Calculated properties

Task: estimate the DFT (r2SCAN) result for a (331) slab of SrZn<sub>12</sub> [Fm-3c].
Answer: work function 3.93 eV

Task: estimate the DFT (r2SCAN) result for a (171) slab of V<sub>3</sub>Ni<sub>9</sub>Cu<sub>2</sub> [Cmmm].
Answer: work function 4.95 eV